First-principles data

## Pb2TiSnO6 (space group No. 25)
SevenNet-l3i5 (machine-learned potential) results
lowest ω_opt(Γ) (< 0 if imaginary): -64.72 1/cm

## Sr2AgAuSb2 (space group No. 187)
optB88-vdW results
remark: doubtful
mean density of states in a window of roughly ±0.2 eV centred on EF: 0.032 states/eV per atom